Computed values

[transition-state theory on rev-vdW-DF2//r2SCAN+rVV10] clean molybdenum (110) surface, reaction C4H9S* → C4H9* + S* at a full inhibitor layer of butanethiol (bound by BuSH → C4H9S* + ½ H2; 5.9 per nm²), in-plane cell area 1.54 nm² (remark: r2SCAN+rVV10 missed its lab check on layers' densities and losses; a structure isn't fully relaxed; the products may lie far above their lowest places; with estimated vibrations): log10 of the reverse rate constant in s⁻¹ at 250 °C = 3.4
[transition-state theory on r2SCAN+rVV10] wurtzite CoO(0001) with 5.7 bridging OH per nm² (a model of cobalt's native oxide), reaction MoCl5 → MoCl4* + Cl* at a full inhibitor layer of butanethiol (bound by BuSH + OH* → C4H9S* + H2O; 5.7 per nm²), 1.40 nm² cell, gas at 10 Pa (remark: not checked against measurements; a higher saddle may lie on the way; a surface atom is drawn up, over an unknown barrier; from a constrained structure, not a true saddle; its electronic state is in doubt; other bonds change too; the inhibitors move aside, over an unknown barrier; the top is only an upper limit; the top may be a constrained point on the way into the layer; with estimated vibrations): log10 of the reverse rate constant in s⁻¹ at 400 °C = -1.0
[transition-state theory on rev-vdW-DF2//r2SCAN+rVV10] a-HfO2 (6.7 OH/nm²), reaction [C4H10O3P]H* + HfI4 → [C4H10O3P]HfI3* + HI at a full inhibitor layer of butylphosphonic acid (bound by BuPO3H2 + OH* → PC4H10O3* + H2O; 3.3 per nm²), supercell area 1.19 nm², p_gas = 10 Pa (remark: not checked against measurements; from a constrained structure, not a true saddle; one patch of a glass that a learned potential made; the top may be a constrained point on the way into the layer; with estimated vibrations): log10 of the reverse rate constant in s⁻¹ at 250 °C = 7.8
[transition-state theory on optB88-vdW//r2SCAN+rVV10] clean tungsten (110) surface, reaction Hf(NMe2)4 → C8H23HfN4* + H* (by C-H scission; Hf(NMe2)4 = tetrakis(dimethylamido)hafnium) at a full inhibitor layer of pinacolborane (bound by HBpin → BC6H12O2* + ½ H2; 2.7 per nm²), less one molecule per cell,, supercell area 1.48 nm², p_gas = 10 Pa (remark: not checked against measurements; other bonds change too; with estimated vibrations): log10 of the reverse rate constant in s⁻¹ at 250 °C = 0.1
[transition-state theory on optB88-vdW//r2SCAN+rVV10] bare TiN(100), reaction [C8H17O3P]H* + MoCl5 → [C8H17O3P]MoCl4* + HCl at a full inhibitor layer of octylphosphonic acid (bound by OctPO3H2 → PC8H18O3* + ½ H2; 5.0 per nm²), 1.78 nm² cell, gas at 10 Pa (remark: not checked against measurements; a higher saddle may lie on the way; with estimated vibrations): log10 of the reverse rate constant in s⁻¹ at 400 °C = 2.2, log10 of the reaction probability per impingement at T = 400 °C = -10.9
[transition-state theory on optB88-vdW//r2SCAN+rVV10] clean ruthenium (0001) surface, reaction Ru(tmm)(CO)3 → Ru(tmm)(CO)2* + CO* (Ru(tmm)(CO)3 = tricarbonyl(trimethylenemethane)ruthenium) at a full inhibitor layer of pinacolborane (bound by HBpin → BC6H12O2* + ½ H2; 2.5 per nm²), less one molecule per cell,, supercell area 1.57 nm², p_gas = 10 Pa (remark: not checked against measurements; from a constrained structure, not a true saddle; with estimated vibrations): log10 of the reverse rate constant in s⁻¹ at 250 °C = 11.2, log10 of the site-normalized forward reaction rate in s⁻¹ at 250 °C, treating the reaction as irreversible = 4.2
[transition-state theory on r2SCAN+rVV10] clean copper (111) surface, reaction SiC4H11* → C4H9* + SiH* + H* at a full inhibitor layer of butylsilane (bound by SiH3(nBu) → SiC4H11* + ½ H2; 6.1 per nm²), in-plane cell area 1.48 nm² (remark: this method missed its lab check on layers' densities and losses; a higher saddle may lie on the way; a surface atom is also pulled from its site; other bonds change too; the products may lie far above their lowest places; with estimated vibrations): log10 of the reverse rate constant in s⁻¹ at 250 °C = 5.7
[transition-state theory on optB88-vdW//r2SCAN+rVV10] amorphous Si3N4 with 4.3 NH2 and 4.3 NH per 100 Å² of surface, reaction C8H18O3P* + H* → C8H18 + HO3P* at a full inhibitor layer of octylphosphonic acid (bound by OctPO3H2 + NH2* → PC8H18O3* + NH3; 4.3 per nm²), in-plane cell area 1.16 nm² (remark: r2SCAN+rVV10 missed its lab check on layers' densities and losses; its edge-sharing tetrahedra may be unusually reactive; one patch of a glass that a learned potential made; other bonds change too; the slab has a lower form): log10 of the reverse rate constant in s⁻¹ at 250 °C = 9.8, 250 °C desorption rate constant of the gaseous product, as log10(k/s⁻¹) = 10.7
[transition-state theory on rev-vdW-DF2//r2SCAN+rVV10] distorted bare cubic TaN(100) surface, reaction MoOCl4 → MoOCl3* + Cl*, supercell area 1.54 nm², p_gas = 10 Pa (remark: this method missed its lab check on sticking probabilities; a structure isn't fully relaxed; its electronic state is in doubt; other bonds change too; the ideal slab's distortion is peculiar to this cell): log10 of the reverse rate constant in s⁻¹ at 250 °C = 3.8, log10 of the reaction probability per impingement at T = 250 °C = 0.0